Simulation summary

crystal & symmetry & system & theory & IP [eV] \\
\hline
AlTiO3 & R-3, rhombohedral & (0001) slab & DFT-r2SCAN & 3.33 \\
Li4CuGa2SbS8 & P-42m & (101) surface & DFT-r2SCAN & 5.71 \\
calcium oxide (CaO) & Cmcm & (130) surface & DFT-r2SCAN & 4.17 \\
AgSc(CO$_{3}$)$_{2}$ (0001) surface & P6$_{3}$/m & - & DFT-r2SCAN & 5.89 \\
SbSeCl (0001) surface & P321 & - & r2SCAN+D4 & 6.49 \\
Cu$_{15}$TaNb$_{4}$S$_{20}$ (001) surface & P$\bar{4}$2m & - & DFT-r2SCAN & 4.80 \\
TlMg5Cd2InSe8 & P2/m & (001) surface & DFT-r2SCAN & 3.61 \\
ZnAlSbTe & R3m & (11-20) surface & r2SCAN+rVV10 & 5.24 \\
Li2HfNb6O11 & P-3m1 & (10-10) surface & DFT-r2SCAN & 4.19 \\
Bi2Se3 & P-3c1 & (0001) surface & r2SCAN+rVV10 & 6.02 \\
MgIn$_{2}$GeN$_{4}$ (102) surface & I$\bar{4}$2m & - & DFT-r2SCAN & 5.05 \\
ScInF4 & Cmcm & (010) surface & DFT-r2SCAN & 5.24 \\